Compound & Space group & Case & Theory & Result \\
\hline
tetragonal Sn$_{3}$AgBa & #107 & - & DFT-PBEsol & volume 28.0 Å³/atom \\
cubic Cr$_{2}$HgO$_{4}$ & #227 & - & r2SCAN+U & ΔH$_{f}$ -1.82 eV atom⁻¹ \\
rhombohedral Li$_{8}$OF$_{3}$ & #166 & wavelength: 633, thickness: 10 & PBE, from the optical spectrum & Drude plasma frequency 3.77 eV \\
orthorhombic PdTl$_{2}$TeS & #26 & - & r2SCAN+rVV10 & ρ$_{calc}$ 8.52 g/cc; E$_{coh}$ 3.33 eV atom⁻¹; DOS at the Fermi level 0.072 per eV per atom \\
trigonal Hg$_{2}$LiNaAs$_{2}$ & #164 & temperature: 300, doping: 20 & DFT (r2SCAN) & n-type conductivity mass at 300 K and a doping level of 10²⁰ cm⁻³ 0.18 m_e; Fermi surface complexity factor at 300 K for an electron concentration of 10²⁰ cm⁻³ 2.9; transport effective mass of holes for p = 10²⁰ cm⁻³ at 300 K 0.50 m_e; Fermi surface complexity factor at 300 K for a hole concentration of 10²⁰ cm⁻³ 2.6; two-signed Seebeck coefficient S (T = 300 K) 0 μV/K \\
hexagonal AgBaP & #194 & - & r2SCAN+rVV10 & ΔH$_{f}$ -0.89 eV atom⁻¹ \\
tetragonal TlCa$_{5}$Ge$_{2}$ & #140 & - & DFT (r2SCAN) & ρ$_{calc}$ 3.92 g/cc; E$_{coh}$ 3.18 eV atom⁻¹ \\
tetragonal InKO$_{2}$ & #122 & - & DFT (r2SCAN) & optical permittivity ε$_{opt}$ 3.33; lowest optical phonon frequency at Γ 97 cm-1; highest zone-centre phonon wavenumber with the longitudinal-optical (LO) correction 653 cm-1; mean wavenumber of the polar vibrational modes 145 cm-1 \\
SrSn4 & Cmcm & - & DFT (r2SCAN) & ρ$_{calc}$ 6.44 g/cc; energy relative to competing phases 69 meV atom⁻¹; E$_{coh}$ 3.26 eV atom⁻¹; DOS at the Fermi level 0.47 per eV per atom \\
triclinic Sb$_{3}$AsO$_{2}$S$_{4}$ & #2 & - & r2SCAN+D4 & volume 22.2 Å³/atom \\
orthorhombic GaAc$_{3}$O$_{6}$ & #36 & - & DFT (r2SCAN) & ρ$_{calc}$ 8.09 g/cc; energy relative to competing phases 7 meV atom⁻¹; E$_{coh}$ 6.34 eV atom⁻¹ \\
rhombohedral Al$_{3}$NaCs$_{2}$F$_{12}$ & #166 & - & r2SCAN+rVV10 & static ε$_{r}$ 6.6 \\